Simulation summary

According to PBEsol ΔSCF on r2SCAN+rVV10 geometries, a surface O atom (bonded to H and Al, and to Al of the adsorbate; donating 2 H bonds to O; 0.2 Å above the adsorbate-free surface's top heavy atom) beside the adsorbed product of the step O-H* + AlEt3 → O-AlEt2* + C2H6 on hydroxylated α-Al2O3(0001), with 15.3 bridging OH per nm² (coverage 0.73 per nm²) (remark: its lab check passed, but had no case like this; the product may have lower forms) has a binding energy E$_b$ of the oxygen 1s level with respect to the vacuum level of the surface without adsorbates (calibrated to one measured line) of 536.13 eV and an O 1s chemical shift referenced to the substrate's own O 1s line of 1.79 eV.
According to harmonic transition-state theory on r2SCAN+rVV10//rev-vdW-DF2, loss of one O atom from adsorbed WOCl$_4$ to the surface, forming WCl$_4$* and O*, on Si-terminated WSi$_2$(112) in the tetragonal phase (remark: the same calculation in rev-vdW-DF2 missed its lab check on barriers; the surface itself rearranges; a lower path, on which other bonds change too, may exist; a reactant or product has no intact minimum) has a log10 of the rate constant of the forward reaction in s⁻¹ at 200 °C of 2.5, a log10 of the rate constant of the forward reaction in s⁻¹ at 300 °C of 4.3, a log10 of the rate constant of the forward reaction in s⁻¹ at 400 °C of 5.6 and a common logarithm of the reaction probability per molecule striking the surface from the gas at 300 °C of 0.0.
According to r2SCAN meta-GGA, the $\mathrm{Cu_{i}}$–$\mathrm{C_{Si}}$ complex in alpha-quartz SiO$_2$ (space group P3$_2$21, trigonal) (charge +2, C1 symmetry, local vibrational mode: the 2nd highest of 2) (remark: its lab check passed, but had no case like this) has a harmonic vibrational wavenumber of 1451 1/cm and a harmonic vibrational wavenumber after ¹²C → ¹³C isotopic substitution of the defect's C of 1414 1/cm.
At the r2SCAN+rVV10 level, a surface Rh atom (bonded to 9 Rh, and to N of the adsorbate; 0.2 Å above the adsorbate-free surface's top heavy atom; one of 2 alike) beside intact adsorbed Sn(NMe2)4 on adsorbate-free Rh(111) (adsorption density 1.01 nm⁻²) (remark: partly dissociated, with a bond stretched by over 18%; at best metastable, as a reacted form is lower) shows a Rh-Rh bond length (min) of 2.67 Å, a d$_{max}$(Rh–Rh) of 2.77 Å and a surface–adsorbate Rh–N bond length of 2.08 Å.
According to r2SCAN+rVV10, the reaction Zn(CH3)2(g) → ZnCH3* + CH3* (dissociative adsorption; ZnCH3 goes to the Ga atom and CH3 to the As atom) at the two atoms of one dimer (bare Ga and bare As) on clean GaAs(001)-c(4×4)α (the dimer is the middle one of its block, 1.28 nm² cell) (remark: this method missed its lab check on barriers; a barrierless path may exist; a lower path may exist) has an activation barrier from the adsorbed state of 0.56 eV, an apparent activation energy (TS relative to the separated reactants) of 0.10 eV, an E$_a$,rev (from an intermediate) of 1.28 eV and an energetic span of the reaction path (largest rise from any state to a later one) of 0.56 eV.
At the B2GP-PLYP-D3(BJ)//ωB97X-D3(BJ) level, the SnCl⁺ + OH + 2e⁻ channel in electron ionization of gas-phase SnCl(OH) (remark: not checked against measurements) shows a thermochemical onset at 0 K of 11.13 eV.
According to r2SCAN meta-GGA, cleavage on the (10-10) plane of TaN (space group P-6m2) (WC-type structure, cut between atomic planes 1.70 Å apart, with N outermost on one side and Ta on the other) has a decohesion stress at 0.15 Å opening without atomic relaxation of 36.0 GPa, a decohesion stress at 0.3 Å opening without atomic relaxation of 55.0 GPa, a decohesion stress at 0.45 Å opening without atomic relaxation of 62.3 GPa, a decohesion stress at 0.51 Å opening without atomic relaxation of 62.8 GPa, a decohesion stress at 0.6 Å opening without atomic relaxation of 61.9 GPa and a decohesion stress at 0.8 Å opening without atomic relaxation of 55.6 GPa.
According to r2SCAN+rVV10, the removal of one surface atom as H2O(g) on originally adsorbate-free (111) facet of bixbyite Y$_2$O$_3$ after an uptake of 4.6 HF per nm² (surface unit cell of 1.94 nm²) (remark: not checked against measurements; a rebuilt layer, which a real surface needn't reach; an upper bound) has a minimum removal energy over the sites sampled, any ligands coming from the surface of 1.87 eV.
At the r2SCAN meta-GGA level, cleavage through a sheet of interstitial H in the (111) plane of Al (space group Fm$\bar{3}$m, cubic) (1.61 H atoms/nm² (1 per 9 primitive surface cells), charge-neutral supercell, cleaved between atomic layers 2.30 Å apart) shows an ideal work of separation (rigid, fully separated) of 1.746 J/m².
At the r2SCAN meta-GGA level, an In atom (neighbours O at 2.04, 2.08, 2.11 and 2.13 Å; nearest metal Ga at 3.24 Å; 5.83 Å from the defect) at an O vacancy (charge +1; the missing O was bonded to 1 In, 1 Ga and 1 Zn; nearest metals In at 2.2 Å, Ga at 2.5 Å, Zn at 2.6 Å, Zn at 2.7 Å and In at 3.4 Å) in amorphous oxide with a metal composition of In:Ga:Zn = 3:2:1 (remark: not checked against measurements; a learned potential made the glass; it may ionize in a larger cell; this method's Ga and In couplings were 30 to 70% too small in two measured radicals; the isotropic part lacks core polarization; this form is never the stable one in HSE06) shows an isotropic ¹¹⁵In HFCC of 221 MHz, a ¹¹⁵In A-tensor principal value (smallest by absolute value) of 220 MHz, an intermediate-magnitude principal value of the ¹¹⁵In hyperfine tensor of 221 MHz and a principal value of A(¹¹⁵In) with the largest magnitude of 223 MHz.
According to LDA on r2SCAN+rVV10 geometries, C2/m β-Ga$_2$O$_3$ as a free-standing (010) film of 10 cation layers (top and bottom surfaces each with 2 H$_2$O added per 69 Å², Miller indices of the 12.2 × 3.0 × 5.8 Å cell) (remark: the same calculation in r2SCAN+rVV10 missed its lab check) has a surface energy per unit area (mean of both faces, relative to the crystal and free H2O at 0 K) of 0.63 J/m² and a reaction energy per H$_2$O taken up by the bare film (negative if exothermic) of -2.127 eV.
At the HSE06 hybrid DFT level, $\mathrm{Sc_{Si}}$ in β-Si$_3$N$_4$ (spin state with total moment 1 μB for defect charge 0 and 0 μB for defect charge -1) shows a mass-weighted displacement ΔQ between charge states 0 and -1 of 1.11 amu^½ Å and a largest shift in atomic position between the relaxed 0 and -1 charge states of 0.11 Å.
At the HSE06 hybrid DFT level, $\mathrm{Fe_{In}}$ in InSb (remark: a further charge may be stable; this method missed its lab check) shows a maximum stable charge state of 0.00 e and a lowest charge state that is stable of -1 e.
According to r2SCAN+rVV10, HBr/TiO$_2$(110) (rutile, 0.9 molecules nm⁻² adsorbed on the clean surface) (surface unit cell of 1.15 nm²) (remark: from a provisional projection; sensitive to the slab's thickness) has a bond-averaged Br-Ti ICOHP for added Br atoms with Ti coordination number 1 of -3.86 eV and a mean ICOBI per Br–Ti bond, added Br with 1 Ti neighbours of 0.89.
At the r2SCAN meta-GGA level, $\mathrm{Br_{O}}$ in baddeleyite-type HfO$_2$ (3-coordinate O site, mean O–Hf bond length 2.08 Å, spin-only moments 0 μB (charge +5) and 1 μB (charge +4)) (remark: it has rearranged away from the named sites; one charge is never the lowest (negative U); an unsure charge correction; one charge would lose its carrier to a band; from an extrapolated curve; such values missed their lab check) shows a relaxation energy in charge state +5, from the equilibrium geometry of charge state +4 of 1.48 eV and a Huang–Rhys factor S for relaxation in charge state +5 from the geometry of charge state +4 of 30.
At the r2SCAN meta-GGA level, off-center Cl on Ru's site in RuSi (space group Pm$\bar{3}$m, cubic) (remark: not checked against measurements) shows a ΔE$_f$ relative to the most stable Cl site (Ru-rich limit set by E$_f$ = 0 for a native defect) of 1.05 eV, a ΔE$_f$ relative to the most stable Cl site (Si-rich limit set by E$_f$ = 0 for a native defect) of 0.00 eV and a relative formation energy of Cl (most stable site = 0) at chemical potentials midway between the two limits of 0.32 eV.
According to detailed balance with unit sticking on rev-vdW-DF2, CpH adsorbed on Al-terminated Al3Ta(110) (remark: this method missed its lab check on binding energies) has a lg(k$_{des}$/s⁻¹) at T = 200 °C of 8.3, a lg(k$_{des}$/s⁻¹) at T = 300 °C of 9.8 and a lg(k$_{des}$/s⁻¹) at T = 400 °C of 10.9.
At the PW6B95-D3(BJ)//ωB97X-D3(BJ) level, the exchange reaction TiBr$_4$(g) + BCl$_3$(g) → TiBr$_3$Cl(g) + BBrCl$_2$(g) (remark: not checked against measurements) shows a ΔH$_{TS}$ (298 K, singlet, step 2 of 2, vs. separated reactants) of 42.6 kJ/mol.
At the r2SCAN+rVV10 level, wurtzite Al$_{0.75}$Sc$_{0.25}$N with 16.7% In on the cation sublattice (0 GPa, Al$_{28}$Sc$_{12}$In$_8$N$_{48}$ quasirandom supercell, single configuration, one polar domain) shows a clamped-ion piezoelectric coefficient e33 of -0.60 C/m², an internal-strain contribution to the piezoelectric constant e33 of 2.54 C/m² and a clamped-ion C33 of 372 GPa.
At the HSE06 on r2SCAN geometries level, the F-43m SiGe host with phosphorus incorporated at 3.12% of the silicon lattice positions (7.3×10²⁰ cm⁻³) (ordered alloy, periodic dopants in charge state q = 0, undoped lattice parameters from r2SCAN, w/o SOC) (remark: this method missed its lab check) shows a Fermi level relative to the valence band maximum of 1.301 eV, an optical effective mass of the conduction electrons of 0.379 m0 and an ω$_p$ (unscreened) of 1.63 eV.
According to transition-state theory on r2SCAN+rVV10, MoF6 adsorbed on a full inhibitor layer of butanethiol (bound by BuSH → C4H9S* + ½ H2; 5.6 per nm²), less one molecule per cell, on bare TiN(100) (1.78 nm² cell, gas at 10 Pa) (remark: not checked against measurements; it binds more strongly between the inhibitors; the adsorbed precursor is ionized, so this holds only at about one per cell; the reference layer relaxed to a lower form; with estimated vibrations) has a lg θ$_{eq}$ for molecular adsorption at 400 °C, with no reactions considered of -3.9.
At the r2SCAN ΔSCF on r2SCAN+rVV10 geometries level, a Ti atom (bonded to 4 I, and to Ni of the surface) of intact adsorbed TiI4 on clean (110) surface of NiAl (adsorption density 1.08 nm⁻²) (remark: its lab check passed, but had no case like this; its calibration, in a metal, may not carry over; at best metastable, as a reacted form is lower; less sure for a transition metal in a compound) shows a Ti 2p3/2 BE (vs. E$_F$, one-point calibration to experiment) of 454.69 eV.
According to LAK on r2SCAN geometries, an O atom (bonded to 2 In and 1 Zn; to 2 In and 2 Zn without the defect; 3.47 Å from the defect) at interstitial H (charge -1; as a hydroxyl; nearest metals Ga at 2.4 Å, Zn at 2.5 Å, Zn at 2.5 Å, Zn at 2.7 Å and Ga at 2.7 Å) in amorphous oxide with a metal composition of In:Ga:Zn = 1:3:2 (remark: such values missed their lab check; a learned potential made the glass; metals trap two of the electrons, and in HSE06 such forms are almost never as stable as charge +1; includes a lasting rearrangement of the glass) has an electric quadrupole coupling constant C_Q of the O-17 nucleus of 3.76 MHz.
According to r2SCAN+rVV10//rev-vdW-DF2, the reaction CHCHCHCH* + O* → CHCHCHC* + OH* on Ru(0001) (remark: not checked against measurements) has a reaction energy for separately adsorbed reactants and products of 0.40 eV.
At the transition-state theory on rev-vdW-DF2//r2SCAN+rVV10 level, the reaction GaCl3(g) → GaCl2* + Cl* (dissociative adsorption; GaCl2 goes to the N rest atom and Cl to the Ga adatom) at an adatom and the nearest rest atom (bare Ga and bare N) on clean GaN(000-1)-2×2 with Ga adatoms (1.05 nm² cell) (remark: r2SCAN+rVV10 missed its lab check on barriers) shows a lg(k/s⁻¹), adsorbed state → TS, at 700 °C of 11.0, a lg(k/s⁻¹), adsorbed state → TS, at 900 °C of 11.4 and a lg(k/s⁻¹), adsorbed state → TS, at 1100 °C of 11.6.
At the PBE0-D3(BJ)/SMD//B3LYP-D4 with no outer waters level, the aqueous conversion of [SbF3(H2O)2] (roughly square pyramidal, singlet) to [SbF3] (trigonal pyramidal, singlet) (mass-balanced with liquid-phase water) (remark: not checked against measurements) shows a change in standard Gibbs free energy at 25 °C of -6.6 kJ/mol.
According to PBEsol + transition-state theory with r2SCAN vibrations, interstitial Si in NiSi (space group Pnma) (remark: the same calculation in r2SCAN missed its lab check on diffusion in compounds; its lowest form is Si on Ni's site plus Ni interstitial) has a log10 of the defect diffusion coefficient along the c axis in cm²/s at 300 °C of -11.3.
According to LDA + Kubo-Greenwood on PBEsol geometries, randomly placed B atoms on Si sites in CoSi$_2$ (space group Fm$\bar{3}$m, cubic) (Si-site fraction 18%, overall site fraction 12.1/100, no phonons, direction-averaged) (remark: not checked against measurements; many defects may have changed form on relaxing) has a ρ$_0$ of 214 μΩ·cm and a specific residual resistivity of the defects ρ$_0$/c of 18 μΩ cm per % of sites.
At the ωB97M-V/SMD//B3LYP-D4 level, the second transition state in the aqueous cleavage of the Ge-H bond of GeF3-H by F⁻ (3 further explicit waters, etchant at 1 mol/L, associative path; at this point: Ge-F forms, Ge-H breaks and 3 H transfers) shows a WBI(Ge–H_leaving) of 0.33, an IAO charge on the central Ge atom of 1.77 e, an intrinsic atomic orbital (IAO) charge of the departing hydrogen of -0.17 e and a Wiberg bond order (WBO) of the forming germanium–fluorine bond of 0.47.
At the LAK ΔSCF on r2SCAN geometries level, an O atom (neighbours Ga at 1.88 Å (which has 4 O), Ga at 1.91 Å (4 O), In at 2.29 Å (5 O); 2.28 Å from the defect) at an O vacancy (charge +2; the missing O was bonded to 2 In and 1 Ga; nearest metals In at 1.9 Å, In at 2.5 Å, Ga at 2.7 Å, Ga at 3.4 Å and In at 3.8 Å) in low-density a-InGaZnO$_4$ model with ρ = 4.75 g·cm⁻³ (remark: not checked against measurements; a learned potential made the glass; without the cell's charged background, about 0.2 eV higher per unit of positive charge) shows an O 1s core-level binding energy shift relative to the O average in the defect-free film of 0.62 eV.
According to DFT (PBEsol), vacancy-compensated Yb-doped Pca2₁ Hf$_{0.5}$Zr$_{0.5}$O$_2$, Yb on 18.8% of cation sites and vacancies on 4.69% of O sites (unstressed, one Hf$_{13}$Zr$_{13}$Yb$_6$O$_{61}$ special quasi-random structure, single-domain, long axis labelled 1, positive 3 along the polarization relative to the fluorite parent phase) (remark: not checked against measurements; the polar phase is strongly distorted) has a C$_{44}$ of 66 GPa, a C$_{55}$ of 59 GPa and a C$_{66}$ of 83 GPa.
According to r2SCAN+rVV10, the etch step (*Si)3Si• + NF3(g) → (*Si)3SiF + NF2(g) (the dangling bond taking F from NF3) on Si(111), with one H on each top Si atom (1.15 nm² cell) has a ZPE correction to E$_a$ (adsorbed state → TS) of -0.05 eV, a zero-point energy correction to the TS energy with respect to the isolated reactants of -0.03 eV, a zero-point energy term in the adsorption energy of the pre-reaction complex of 0.01 eV and a zero-point contribution to ΔE$_{rxn}$ from separated reactants to separated products of -0.04 eV.